| Formula | Symmetry | System | Functional | Remark | Substitution energy [eV] |
|---|---|---|---|---|---|
| AgAl$_{7}$ | Fm-3m, #225 | Cd-for-Ag substitution, 1 in 4 | PBEsol | - | 0.44 |
| cinnabar-type mercury selenide | - | Mo-for-Hg substitution, 1 in 12 | MACE-MPA-0 (machine-learned potential) | doubtful: it includes the strain energy of another functional's geometry | 0.88 |
| MgCo3O6 | C2/m | Ni substituting for Co (site 1 of 2), 1 in 9 | r2SCAN+rVV10 | - | 0.49 |
| AlAs$_{5}$Ga$_{6}$P$_{2}$ | Cm, #8 | Si-for-Ga substitution (site 6 of 6), 1 in 12 | PBEsol | doubtful | 1.27 |
| LiMnO$_{2}$ (lithium manganese(III) oxide) | Fddd, #70 | Pb-for-Li substitution, 1 in 8 | optPBE-vdW | doubtful: it includes the strain energy of another functional's geometry | 5.28 |
| SrBi2O6 | P-31m | Y substituting for Sr, 1 in 6 | MACE-MPA-0 (machine-learned potential) | - | -2.05 |
| Pd$_{6}$SnTe$_{2}$ | Cm, #8 | Ga-for-Sn substitution, 1 in 4 | rev-vdW-DF2 | doubtful: it includes the strain energy of another functional's geometry | -0.35 |
| enargite-type Cu$_{3}$S$_{4}$Sb | - | Bi-for-S substitution (site 3 of 3), 1 in 16 | HSE06 | doubtful: it includes the strain energy of another functional's geometry | 2.28 |
| rock-salt GaTe | Fm-3m | I substituting for Te, 1 in 16 | PET-OMat-S (machine-learned potential) | - | -0.15 |
| GeO$_{4}$Si | Cmmm, #65 | As-for-O substitution (next to 2 Ge and 1 Si), 1 in 32 | r2SCAN | - | 10.26 |
| Ti2In5 | P4/mbm | Mn substituting for Ti, 1 in 8 | HSE06 | doubtful: the cells may be in different spin or electronic states, so their differences needn't come from the stated change | -0.29 |
| MnCN2 | R-3m | P substituting for N, 1 in 16 | PBEsol | - | 2.10 |
| cubic calcium fluoride | - | W-for-Ca substitution, 1 in 8 | PBEsol | - | 11.35 |
| Sc6AlN7 | R-3 | O substituting for N (next to 6 Sc), 1 in 14 | r2SCAN | doubtful | -2.98 |
| InGa4N5 | Imm2 | Si substituting for N (next to 2 Ga and 2 In), 1 in 15 | PBEsol | doubtful | 4.27 |
| AlBGa$_{2}$N$_{4}$ | P-42m, #111 | Ge-for-B substitution, 1 in 4 | r2SCAN+SOC | - | 2.83 |
| AuIr$_{2}$Te$_{4}$ | Fd-3m, #227 | Br-for-Te substitution, 1 in 32 | r2SCAN | - | 0.40 |
| In$_{2}$NiTe$_{4}$ | I-4, #82 | Fe-for-Ni substitution, 1 in 5 | HSE06 | doubtful: the cells may be in different spin or electronic states, so their differences needn't come from the stated change | -6.07 |
| Au$_{6}$Si | P4/mmm, #123 | Pt-for-Au substitution (site 2 of 3), 1 in 24 | LDA | doubtful: it includes the strain energy of another functional's geometry | 0.30 |
| Au$_{3}$Cu$_{13}$ | Amm2, #38 | Ga-for-Au substitution (next to 2 Au and 10 Cu), 1 in 6 | HSE06 | doubtful: it includes the strain energy of another functional's geometry | -0.41 |
| Al$_{2}$CrMnRh$_{4}$ | P4/mmm, #123 | Ni-for-Cr substitution, 1 in 4 | SevenNet-0 (machine-learned potential) | - | 0.44 |
| BiF$_{6}$Ni | R-3, #148 | Cd-for-Ni substitution, 1 in 4 | MS0 | doubtful: it includes the strain energy of another functional's geometry | 0.58 |
| AlGa$_{2}$N$_{3}$ | Cc, #9 | Mn-for-Al substitution, 1 in 6 | r2SCAN+rVV10 | doubtful: it includes the strain energy of another functional's geometry | 3.33 |
| Zr6MoAg | C2/m | Pb substituting for Mo, 1 in 4 | HSE06 | - | -1.09 |